Calculated properties

| Formula | Space group | Case | Method | Theoretical electronic band gap [eV] |
|---|---|---|---|---|
| yttrium hafnium phosphide (Y5HfP6) | C2/m, #12 | (010)-oriented surface, slab thickness = 17.6 Å | HSE06 | 0.00 |